1. reconstructed amorphous Si3N4 with NH2 and NH, plus 0.9 HCl per nm², recoil ejection of SiCl from the surface, center-of-mass impulse on SiCl along the outward normal, with its Si atom 2.31 Å below the highest atom and 3 Si-N bonds to the substrate, cell area 1.16 nm², T = 0 K: r2SCAN molecular dynamics (remark: not checked against measurements; a learned potential made the glass; it's so stretched that it may come apart) estimated kinetic energy of outward center-of-mass motion of escaped SiCl for a recoil of 33.77 eV 14.16 eV